Simulation summary

crystal  space group  case  theory  remark  result
MoO₂ adsorbed on the Si-terminated Mo₃Si(110) surface  -  -  detailed balance with unit sticking on optB88-vdW//rev-vdW-DF2  the same calculation in rev-vdW-DF2 missed its lab check on binding energies  log10 of the desorption rate constant in s⁻¹ at 200 °C -41.8; log10 of the desorption rate constant in s⁻¹ at 300 °C -31.3; log10 of the desorption rate constant in s⁻¹ at 400 °C -23.9
the gas-phase dissociative ionization e⁻ + ZrEtCl2 → ZrEtCl⁺ + Cl + 2 e⁻  -  -  PBE0-D3(BJ)//ωB97X-D3(BJ)  not checked against measurements  thermodynamic threshold energy at 0 K 11.66 eV
B-substituted AlN in the layered hexagonal phase, kept flat, with B at 16.7% cation-site occupancy  -  in-plane cell vectors of the wurtzite phase's (0001) plane scaled by +3% biaxial strain, one special quasi-random Al₄₀B₈N₄₈ cell  PBEsol  not checked against measurements  lattice constant a 3.116 Å; cell length c 4.525 Å
gas-phase dissociative ionization e⁻ + Hf(NMe2)2(OEt) → Hf(NMe2)2 + OEt⁺ (rearranged) + 2 e⁻  -  -  ωB97M-V//ωB97X-D3(BJ)  not checked against measurements  thermodynamic threshold energy at 0 K 11.10 eV
F-covered AlN(101̄0) at a coverage of 6.5 F atoms/nm², starting from the clean surface  -  reaction F(g) → F(surface), A = 0.93 nm² per surface cell  r2SCAN+rVV10  not checked against measurements; a rebuilt layer, which a real surface needn't reach  average ΔE of reaction over the coverage range from zero to the present coverage -5.27 eV
hydroxylated ZrO₂(1̄11) in the monoclinic phase, with 4.5 bridging OH/nm²  -  reaction HfCpCl3 → Hf(C5H5)Cl2* + Cl* (HfCpCl3 = trichloro(cyclopentadienyl)hafnium), 1.33 nm² surface unit cell, gas-phase pressure of 10 Pa  transition-state theory on rev-vdW-DF2//r2SCAN+rVV10  this method missed its lab check on sticking probabilities; includes a rearrangement of the surface  Arrhenius activation energy of the surface reaction starting from the adsorbed state at 250 °C 0.77 eV; log10 of the rate constant from the adsorbed state in s⁻¹ at 250 °C 4.9; log10 of the forward rate per site in s⁻¹ at 250 °C, ignoring the reverse reaction 4.0
single Sr atom on freestanding 1H-phase TaS₂ monolayer with two S vacancies on opposite faces at nearest sites  -  -  RPBE on rev-vdW-DF2 geometries  the same calculation in r2SCAN+rVV10 missed its lab check; a lower state that displaces an atom of the sheet isn't counted  E_bind at the most favourable binding site, free-atom reference, positive when bound 3.91 eV; energy at the most stable site relative to an adatom on the pristine sheet 0.20 eV
single Pt atom on S-deficient freestanding monolayer 1H-MoS₂, two neighbouring S atoms removed from the top surface  -  -  r2SCAN+rVV10  this method missed its lab check  E_bind at the most favourable binding site, free-atom reference, positive when bound 5.77 eV; saddle-point energy for permeation relative to the free atom -1.55 eV; relative energy of the deepest site (zero: Pt atom in its bulk) 0.34 eV; energy at the through-sheet saddle point with respect to bulk platinum 4.56 eV; energy at the most stable site relative to an adatom on the pristine sheet -2.66 eV; energy of the penetration transition state referenced to the adatom on the pristine sheet 1.56 eV
(221̄)/(001)[11̄0] Σ3 asymmetric tilt GB in CsCl-structured RuAl  -  -  r2SCAN  not checked against measurements  work of separation, W_sep 3.54 J/m^2
gas-phase dissociative electron attachment e⁻ + AlMe(OH)2 → AlMe(OH)⁻ + OH  -  -  r2SCAN-D4//ωB97X-D3(BJ)  not checked against measurements  thermodynamic threshold energy at 0 K 4.45 eV
MoSi₂  No. 139  C11b phase, under uniaxial compressive stress along [001]  r2SCAN  -  lateral strain in the [100] direction at 0.8% axial compression 0.1 %; lateral strain in the [100] direction at 2% axial compression 0.4 %; lateral strain in the [100] direction at 4% axial compression 0.7 %; lateral strain in the [100] direction at 6% axial compression 1.1 %; lateral strain in the [100] direction at 8% axial compression 1.6 %; lateral strain in the [100] direction at 10% axial compression 2.1 %
zinc-blende SiGe  F-43m  vacancy of Si, an ordered alloy, charge -3, spin 1/2, about C2v symmetry, nucleus: Ge with 3 Si at 2.43 to 2.47 Å, with the most spin, mean of 2 alike  HSE06  -  spin density integrated over the atom's Voronoi cell 0.201 electrons; Ns↑ − Ns↓ in the atom's PAW sphere 0.056 electrons; p-orbital spin population in the atom's PAW sphere 0.077 electrons
bcc-Mo Σ5 (001) twist grain boundary containing Si  -  substitutional at Mo site, 1.01 solute atoms/nm²  LAK + Landauer transport  the same calculation in r2SCAN missed its lab check on pure metals' clean boundaries; may not be converged  solute-induced increase in specific grain boundary resistance 0.030 fΩ m²; resistance-area product 1.22 fΩ m²; 1 − T̄ (T̄ = mean electron transmission probability) 59.3 %; area-normalized Landauer conductance 0.4869 ×10¹⁵ S/m²
Mo₃Al  No. 223  one F atom captured by the Al monovacancy, F adjacent to 5 Mo  r2SCAN+rVV10 on rescaled r2SCAN geometries  not checked against measurements  ZPE-uncorrected E_bind(F_i–vacancy) with attraction taken as positive 2.65 eV; trapping energy of interstitial fluorine at the vacancy (positive if trapping is favourable, including r2SCAN zero-point energy) 2.68 eV
wurtzite AlN alloyed with Ga and Lu at 8.33% and 8.33% of the cation sites, respectively  -  unstressed, disorder represented by a single Al₄₀Ga₄Lu₄N₄₈ quasirandom cell  r2SCAN+rVV10  -  clamped static relative permittivity perpendicular to the c axis 8.36; κ33 (static, fixed strain) 9.87
Hf₀.₅Zr₀.₅O₂ (orthorhombic, (100) orientation) on SiO₂ (amorphous)  -  interstitial H (charge -1; 4.1 Å into the orthorhombic Hf0.5Zr0.5O2 from the interface; nearest its centre are H at 0.0 Å, Hf at 2.0 Å and O at 2.1 Å) in a stack  PBEsol on HSE06 geometries  atoms' shifts narrowly missed their lab check; one small model of the interface; the alloy is an ordered stand-in  defect-induced chemical shift of the oxygen 1s binding energy (initial state, one atom, highest value among 3 environments at 2.3 Å from the defect centre) -0.02 eV; initial-state O 1s XPS shift produced by the defect at a single atomic site 2.7 Å from its center -0.01 eV; defect-induced O 1s XPS binding energy shift in the initial-state approximation for the one atom of the lower-valued of 2 types located 2.8 Å from the center of the defect -0.11 eV; initial-state O 1s core-level shift (CLS) in binding energy due to the defect for a single atom at 2.8 Å from its centre (higher in value of 2 inequivalent sites there) 0.02 eV; initial-state Zr 3d XPS shift produced by the defect at a single atomic site 2.9 Å from its center -0.12 eV; initial-state Zr 3d XPS shift produced by the defect at a single atomic site 3.0 Å from its center -0.10 eV